Computed values

| Formula | Symmetry | Case | Functional | Calculated E_g [eV] |
|---|---|---|---|---|
| LaIrGeN | - | slab cut parallel to the (100) plane, thickness t ≈ 10 Å (ordered-cell indices), Pd substitution at the outermost Ir sites | hybrid DFT (HSE06) | 0.00 |
| rhombohedral ZrInSeS | #160 | (11-20) facet, 3.6 Å slab | DFT (r2SCAN) | 0.00 |